Calculated properties

Within PBE, a NiSi4Ti(11-20) slab in R-3m, no. 166 (thickness t = 3.7 Å) is found to have a work function of 4.33 eV.
Within LDA, the (100) surface of ReGe2 in C2/m (4.0 Å film) is found to have a work function of 4.74 eV.
an ordered CuIn0.5Al1.5(110) slab in Fmm2, no. 42 (thickness t = 4.3 Å) was studied in PBE, where its work function equals 4.33 eV.
a CoRuSi2(100) slab in P21, no. 4 (thickness t = 9.1 Å) was studied in PBE, where its work function equals 4.40 eV.
a Co2NiSi6(100) slab in Immm, no. 71 (thickness t = 5.7 Å) was studied in PBEsol, where its work function equals 4.95 eV.
Within PBE, a CMoTi(11-20) slab in P3m1, no. 156 (thickness t = 4.5 Å) is found to have a work function of 3.54 eV.
Within r2SCAN, a free-standing 2D crystal of GaS3Sc in P3m1, no. 156 (3L) (remark: doubtful) is found to have a work function of 7.53 eV.
a NiRu(110) slab in P4/mmm, no. 123 (thickness t = 5.4 Å) was studied in r2SCAN, where its work function equals 4.83 eV.